We ran r2SCAN meta-GGA on a Ge vacancy adjacent to As at a substitutional site in diamond-cubic Ge (defect charge -1, lattice constants taken from experiment) (remark: such values missed their lab check; the ground state's spin is unsure; one k-point can split like atoms by about 0.3 eV) and found that its Ge 2p E_B(defective) − E_B(pristine), initial state only, 2-atom average for the highest-valued of 3 kinds of site at 4.1 Å from the defect centre is -0.17 eV, its initial-state Ge 2p ΔBE referenced to the defect-free host (1 atom, distance to defect center 4.9 Å, algebraic minimum over 2 nonequivalent sites at that distance) is -0.47 eV, its Ge 2p BE shift vs. defect-free bulk in the initial-state approximation (single atom 4.9 Å from the defect centre, higher-valued of 2 environments at this distance) is -0.32 eV, its Ge 2p binding energy shift relative to defect-free bulk in the initial-state approximation (single atom 5.0 Å from the defect centre) is -0.31 eV and its Ge 2p binding energy shift relative to defect-free bulk in the initial-state approximation (single atom 5.8 Å from the defect centre) is -0.32 eV.

When the Ge vacancy adjacent to a F dopant on an O site in α-quartz GeO₂ (q = -1) is calculated with r2SCAN meta-GGA (remark: such values missed their lab check), the Ge 2p binding energy shift relative to defect-free bulk in the initial-state approximation (single atom 3.6 Å from the defect centre) is -0.25 eV, the O 1s binding energy shift relative to defect-free bulk in the initial-state approximation (single atom 3.7 Å from the defect centre) is -0.53 eV, the O 1s binding energy shift relative to defect-free bulk in the initial-state approximation (single atom 3.8 Å from the defect centre) is -0.29 eV, the O 1s binding energy shift relative to defect-free bulk in the initial-state approximation (single atom 4.0 Å from the defect centre) is -0.43 eV, the Ge 2p binding energy shift relative to defect-free bulk in the initial-state approximation (single atom 4.3 Å from the defect centre) is -1.14 eV and the O 1s binding energy shift relative to defect-free bulk in the initial-state approximation (single atom 4.5 Å from the defect centre) is -1.22 eV.